Simulation summary

Q: What does DFT (PBEsol) give for the (110) surface of WRu2Si [P4/mmm] (4.0 Å film)?
A: The DOS within ~0.2 eV of E_F is 1.069 states/eV per atom.